DFT results

DFT-r2SCAN gives HfTa4Nb (P-3m1) a 450 nm reflectance of 39 %, a 550 nm reflectance of 35 %, a 633 nm reflectance of 67 % and a 650 nm reflectance of 72 %.

DFT-r2SCAN gives hexagonal Mn2Te3 (P6_3/mcm, No. 193) a color coordinate L* of 70, a color coordinate a* of 3, a yellowness (b*) of 3 and a chroma in the CIE L*a*b* colour space of 4.

DFT-r2SCAN predicts that La2Cu3ZnGa4 (P-4m2) has an ω_p of 4.82 eV, a Fermi velocity v_F (rms) of 5.87 ×10⁵ m/s, a resistivity–mean free path product (ρλ) of 13.1 ×10⁻¹⁶ Ω m², a minimum plasma frequency of 4.08 eV, a maximum Drude plasma frequency of 5.15 eV and a figure of merit ρλ along the optimal transport axis of 11.6 ×10⁻¹⁶ Ω m².

DFT-r2SCAN predicts that Ca2GeN2 (P42/mbc) has a bulk modulus K of 86 GPa.

r2SCAN+U predicts that Mg2VWO6 (P1) has an average QTAIM atomic volume of Mg of 4.7 Å³, an average QTAIM atomic volume of V of 8.1 Å³, an average QTAIM atomic volume of W of 9.7 Å³ and an average QTAIM atomic volume of O of 13.0 Å³.

DFT-r2SCAN gives tetragonal MoTiCu6Se8 (P-42m, No. 111) an imaginary dielectric function ε_2 (interband only) at 0.5 eV of 1.9, an imaginary dielectric function ε_2 (interband only) at 0.75 eV of 3.0, an imaginary dielectric function ε_2 (interband only) at 1 eV of 6.2, an imaginary dielectric function ε_2 (interband only) at 1.25 eV of 8.5, an imaginary dielectric function ε_2 (interband only) at 1.5 eV of 4.4 and an imaginary dielectric function ε_2 (interband only) at 2 eV of 4.0.

r2SCAN+rVV10 gives hexagonal La4P3Te (P6_3/mmc, No. 194) an EFG V_zz (Te) of 2.82 ×10²¹ V/m² and a Te-site field-gradient asymmetry parameter of 0.00.

DFT-r2SCAN predicts that monoclinic ZnCo2Sc2 (C2/c, No. 15) has an ω_p of 1.94 eV, a Fermi velocity v_F (rms) of 2.13 ×10⁵ m/s, a resistivity–mean free path product (ρλ) of 29.8 ×10⁻¹⁶ Ω m², a minimum plasma frequency of 1.70 eV, a maximum Drude plasma frequency of 2.18 eV and a figure of merit ρλ along the optimal transport axis of 24.4 ×10⁻¹⁶ Ω m².